Simulation summary

crystal	symmetry	case	theory	remark	substitution energy [eV]
LaAs5	P21/m, no. 11	Pb on the As site (Pb_As) (5-fold site), 1 in 30	vdW-DF	doubtful: it includes the strain energy of another functional's geometry	0.48
Li7TaO6	R3	Mn substituting for Li (site 1 of 3), 1 in 14	r2SCAN+rVV10	-	3.36